{"compound": "trigonal Zr₃CN₂", "space_group": "P-3m1, No. 164", "method": "PET-OMAD-S (machine-learned potential)", "remark": "without LO-TO splitting", "top optical phonon [cm⁻¹]": 594}
{"compound": "monoclinic In₂Ga₂SSe₃", "space_group": "Cm, No. 8", "method": "rVV10", "energy of formation [eV per atom]": -0.5}